Simulation summary

HSE06 (partly with r²SCAN force constants) + T-matrix and Boltzmann transport predicts that a substitutional Nb impurity at the In site in bixbyite indium oxide (In site with C2 symmetry, charge state +2, free-carrier scattering neglected, defect concentration 1 × 10²⁰ cm⁻³) (remark: the same calculation in r2SCAN missed its lab check on dopants that give free carriers) has an average phonon-defect scattering rate at 0.5 THz due to the mass difference only of 0.00053 ns⁻¹, an average phonon-defect scattering rate at 1 THz due to the mass difference only of 0.0085 ns⁻¹, an average phonon-defect scattering rate at 1.5 THz due to the mass difference only of 0.044 ns⁻¹, an average phonon-defect scattering rate at 2 THz due to the mass difference only of 0.15 ns⁻¹, an average phonon-defect scattering rate at 3 THz due to the mass difference only of 1.1 ns⁻¹ and an average phonon-defect scattering rate at 4 THz due to the mass difference only of 4.6 ns⁻¹.
PBEsol gives RP-structured Sr₂TiO₄ ((001)-oriented film, in-plane lattice constants fixed to those of SrVO₃, space group I4/mmm) (remark: not checked against measurements) a lowest zone-center optical phonon frequency of the 28-atom cell without LO-TO splitting of 74 cm⁻¹ and a frequency of the highest zone-center optical mode (28 atoms per cell, no LO/TO splitting) of 866 cm⁻¹.